Simulation summary

r²SCAN gives ordered CrIn₂Se₀.₅S₃.₅ in Cm, #8 a magnetic moment of 0.5 μB/atom.
rMGGAC predicts that ordered Mg₀.₂Zn₀.₈Se₀.₂Te₀.₅S₀.₃ in Pm, #6 has a calculated band gap of 2.0 eV.
GGA-PBEsol gives a neutral C interstitial (Cᵢ) in TiCoAl₄ in Amm2, #38 (calculated in a cell of 36 atoms) a density of states within about 0.4 eV of the Fermi level of 0.547 states/eV per atom.
r²SCAN predicts that a (110) thin film of Ta₃W (roughly 9 angstroms thick) has a calculated band gap of 0.0 eV.
GGA-PBEsol predicts that Li substituting for Ga (site 2 of 3) in Ba2PtPd3Ga4 in C222 (1 in 12) has a substitution energy of 0.4 eV.
GGA-PBEsol gives LaInAl in Pnma, #62 a density of states within about 0.4 eV of the Fermi level of 0.687 states/eV per atom.
mBJ predicts that a Pb-for-Al substitution (PbAl) (site 1 of 2) in ordered Sc₀.₂₅In₀.₂₅Al₀.₅N in Pmm2, #25 (1/8 substitution) has a calculated widest gap near the Fermi level of 0.779 eV and a calculated gap between filled and empty levels of 0.000 eV.
r2SCAN+D3(BJ)-ATM predicts that V₃C in Pmmn, #59 has a density of states within about 0.4 eV of the Fermi level of 0.585 states/eV per atom.
r²SCAN gives the YScSb(1 0 0) surface in P4/nmm, #129 (8.6 Å thick film) a mean distance to the nearest neighbour of 3.052 Å, a distance between the film's outermost nuclei of 6.703 Å and a shortest distance between two atoms of 3.003 Å.
GGA-PBEsol predicts that a Mo-for-Ti substitution (MoTi) (next to 6 Al, 2 Cu and 4 Ti) in Ti₆CuAl₅ in Cmmm, #65 (1/18 substitution) has a substitution energy of 0.3 eV.
WC predicts that a neutral vanadium antisite on the I site (next to 1 Cd and 2 V) in a sheet of VCdI₄ (calculated in a cell of 36 atoms) (remark: doubtful) has an electron affinity of 4.0 eV.
HSE gives Pt2NiAg in R-3m a calculated band gap of 0.0 eV.
WC gives the Sr₈Ag(0 0 1) surface in I4/mmm, #139 (8.8 Å thick film) a calculated band gap of 0.0 eV.
optPBE-vdW predicts that CuInSn in F-43m, #216 has a density of states within about 0.4 eV of the Fermi level of 0.384 states/eV per atom.
r2SCAN+SOC gives the (100) surface of TiPt5 in Cmmm (3.9 Å film) a surface energy of 2.3 J/m2.
optB88-vdW gives a Zn-for-Ag substitution (ZnAg) in CaAg₂S₂ in P-3m1, #164 (1/18 substitution) (remark: doubtful: it includes the strain energy of another functional's geometry) a substitution energy of 0.2 eV.
SG4 gives a Zr-for-Ga substitution (ZrGa) in Ga₂Te₅ in I4/m, #87 (1/8 substitution) (remark: doubtful: it includes the strain energy of another functional's geometry) a substitution energy of 0.1 eV.
HSE predicts that K₂SCl₆ in C2/m, #12 has a volume of 27 Å³/atom.
mBEEF gives Mg3HgTeSe3 in R3m an energy of mixing from Mg3HgTe4 and Mg3HgSe4 in the P-43m structure of 12.72 meV/atom.
r²SCAN gives a neutral Ag-on-Al antisite (site 1 of 2) in Ag3Al4 in R3 (28-atom cell, Al-rich) a formation energy of -0.2 eV.
r²SCAN predicts that the (100) surface of Sr5S4Se in C2/m (18.4 Å film) has an ionization potential of 3.6 eV.
r²SCAN gives the Ti₃TaIn₂(10-10) surface in P-3m1, #164 (12.1 Å thick film) a density of states within about 0.2 eV of the Fermi level of 0.949 states/eV per atom.
vdW-DF-cx gives Ta2Re3W2 in Cm a calculated band gap of 0.0 eV.
r2SCAN+D4 predicts that the Sr₂As(1 0 0) surface in I4/mmm, #139 (11.9 Å thick film) has a calculated band gap of 0.0 eV.